1. YMn2AlGe [I4mm]: r2SCAN ΔHf -0.5 eV atom⁻¹